Simulation summary

## Mn2AsBr [P3m1], at 1 GPa
rVV10 results
volumetric change: -4.077 %